HSE12s gives Sc2Cr2CSi2 (space group No. 12) an electronic density of states near the Fermi level (within about 0.2 eV) of 0.212 states/eV per atom.
PBEsol gives the (001) surface of Zn2ZrF8 (space group C2/m) (4.3 Å film) a computed bandgap of 4.91 eV.
HSE06 gives the MgCu2SiSe3Te(010) surface (space group No. 8) (thickness t = 12.2 Å) a computed lowest direct bandgap of 2.495 eV.
MACE-MPA-0 (machine-learned potential) predicts that ordered Zn0.75Hg0.25Se (space group No. 8) has a modulus of rigidity (Hill average) of 20.01 GPa, an E_VRH of 53.14 GPa, a highest zone-center phonon frequency of the computed cell of 198.1 cm⁻¹, a ΔE_mix vs. P63mc ZnSe and P63mc HgSe of 20.62 meV per atom, a Poisson's ratio (Hill) of 0.328 and a speed of sound (longitudinal, polycrystalline) of 3.663 km/s.
BEEF-vdW gives Mg6Y6PdPtAg2Al2 (space group P-6) a volume per atom of 23.2 Å³/atom.
PBEsol gives the Pt5Zn4Ga(101) surface (space group No. 123) (thickness t = 8.4 Å) an electronic density of states near the Fermi level (within about 0.2 eV) of 0.286 states/eV per atom.
optB86b-vdW predicts that the CrWCN(11-20) surface (space group No. 156) (thickness t = 5.6 Å) has an electronic density of states near the Fermi level (within about 0.2 eV) of 0.559 states/eV per atom.
HSE06 predicts that the Fe2PtPdNi2(110) surface (space group No. 123) (thickness t = 3.7 Å) has an E_vac − E_F of 4.73 eV.
LDA predicts that the (110) surface of LiAlSe2 (space group I-42d) (4.1 Å film) has a specific surface energy of 0.35 J/m2.
HSE06 gives RbHg2InTe4 (space group I222) a lattice parameter a of 7.384 angstrom, a lattice constant b of 9.083 angstrom, a lattice parameter c of 9.718 angstrom, a volumetric mass density of 5.666 g/cc, an avg. NN distance r_NN of 2.831 angstrom and a minimum distance between any two atoms of 2.653 angstrom.
HSE06 predicts that the MnRh5In4(101) surface (space group No. 123) (thickness t = 6.2 Å) has an electronic density of states near the Fermi level (within about 0.2 eV) of 0.274 states/eV per atom, a spin polarization ratio near the Fermi energy of -10.61 % and a highest spin moment of any atom of 4.264 Bohr magnetons.
HSE06 gives Ir substituting for Ta in wolframite-type ScTaO4 (space group P2/c) (25% Ir) a computed widest band gap in the vicinity of the Fermi level of 2.074 eV, a computed HOMO-LUMO gap of 1.403 eV and a net spin magnetic moment per cell of 2 Bohr magnetons.